DFT (r2SCAN) run on HfV4C3 (P63/mmc, hexagonal), uniaxial strain ∥ [0001]: +2% finished: cell parameter a = 2.931 angstrom, c = 24.33 angstrom, mass per unit volume = 7.676 g/cc, average nearest-neighbor distance = 2.153 angstrom, distance from carbon to the closest atom in its first coordination shell = 2.002 angstrom, maximum first-shell C–neighbour separation r_max = 2.099 angstrom
DFT (LDA) run on Ta4NiAl11 (C222), +2% biaxial strain in the (001) plane finished: cell parameter a = 5.428 angstrom, length of lattice vector b = 8.653 angstrom, c = 10.60 angstrom, mass per unit volume = 7.202 g/cc, average nearest-neighbor distance = 2.617 angstrom, distance from aluminum to the closest atom in its first coordination shell = 2.519 angstrom
DFT-PBEsol run on ordered Sn0.2Si0.8C (I-4, tetragonal) finished: cell parameter a = 7.081 angstrom, c = 4.495 angstrom, mass per unit volume = 4.290 g/cc, average nearest-neighbor distance = 1.913 angstrom
DFT-PBE run on Cs2VP2 (Ibam) finished: cell parameter a = 7.887 angstrom, length of lattice vector b = 14.26 angstrom, c = 6.190 angstrom
PBE+U run on EuErLuO4 (Pnma) finished: cell parameter a = 10.07 angstrom, length of lattice vector b = 3.363 angstrom, c = 11.82 angstrom
DFT-PBEsol run on ordered ZnS0.5Se0.5 (P3m1, trigonal), at 1 GPa finished: cell parameter a = 3.863 angstrom, c = 6.353 angstrom, mass per unit volume = 4.891 g/cc, average nearest-neighbor distance = 2.341 angstrom, distance from zinc to the closest atom in its first coordination shell = 2.310 angstrom, maximum first-shell Zn–neighbour separation r_max = 2.434 angstrom
DFT-PBEsol run on LaTa3O9 (C2/m, monoclinic) finished: cell parameter a = 16.64 angstrom, length of lattice vector b = 5.541 angstrom, c = 9.674 angstrom, mass per unit volume = 7.511 g/cc, average nearest-neighbor distance = 2.001 angstrom, cell angle beta (conventional cell) = 125.1 deg
DFT (r2SCAN) run on K2TaSbO6 (P4/mmm, tetragonal) finished: cell parameter a = 3.985 angstrom, c = 7.935 angstrom, mass per unit volume = 6.285 g/cc, average nearest-neighbor distance = 2.150 angstrom, distance from oxygen to the closest atom in its first coordination shell = 1.978 angstrom, maximum first-shell O–neighbour separation r_max = 1.992 angstrom
DFT-PBE run on FeCoNi (P2/m, monoclinic), uniaxial strain ∥ [001]: -0.8% finished: cell parameter a = 4.366 angstrom, length of lattice vector b = 2.509 angstrom, c = 6.092 angstrom, mass per unit volume = 8.632 g/cc, average nearest-neighbor distance = 2.478 angstrom, distance from iron to the closest atom in its first coordination shell = 2.469 angstrom
rev-vdW-DF2 run on ordered W0.5Mo0.5S2 (P-6m2, hexagonal), at 4 GPa finished: cell parameter a = 3.137 angstrom, c = 11.83 angstrom, mass per unit volume = 6.723 g/cc, average nearest-neighbor distance = 2.401 angstrom
DFT-PBE run on Co3Ni2Si10 (I4/mmm, tetragonal) finished: cell parameter a = 3.799 angstrom, c = 26.91 angstrom, mass per unit volume = 4.917 g/cc, average nearest-neighbor distance = 2.315 angstrom, distance from cobalt to the closest atom in its first coordination shell = 2.300 angstrom, maximum first-shell Co–neighbour separation r_max = 2.336 angstrom
PBE+D3(BJ) run on NbSn3Se8 (P-6m2, hexagonal) finished: cell parameter a = 3.713 angstrom, c = 23.49 angstrom, mass per unit volume = 6.399 g/cc, average nearest-neighbor distance = 2.737 angstrom, distance from selenium to the closest atom in its first coordination shell = 2.653 angstrom, maximum first-shell Se–neighbour separation r_max = 2.783 angstrom
DFT-PBEsol run on AuBiSe2 (P3m1) finished: cell parameter a = 4.318 angstrom, c = 7.103 angstrom, mass per unit volume = 8.163 g/cc, average nearest-neighbor distance = 2.698 angstrom
DFT-PBE run on ZrTa2Mo (P2/m, monoclinic), at 10 GPa finished: cell parameter a = 2.895 angstrom, length of lattice vector b = 4.595 angstrom, c = 5.414 angstrom, mass per unit volume = 12.94 g/cc, average nearest-neighbor distance = 2.765 angstrom, ⟨d_NN⟩ (Ta site, 14-fold coordination) = 3.031 angstrom
DFT-PBE run on Y2ScInN4 (R-3m, rhombohedral), biaxially strained by +1% in the (10-10) plane finished: cell parameter a = 3.383 angstrom, c = 32.87 angstrom, mass per unit volume = 5.973 g/cc, average nearest-neighbor distance = 2.354 angstrom, distance from nitrogen to the closest atom in its first coordination shell = 2.327 angstrom, maximum first-shell N–neighbour separation r_max = 2.440 angstrom
DFT (LDA) run on NbRuO4 (Cmmm) finished: cell parameter a = 6.435 angstrom, length of lattice vector b = 6.533 angstrom, c = 3.074 angstrom, mass per unit volume = 6.629 g/cc, average nearest-neighbor distance = 1.978 angstrom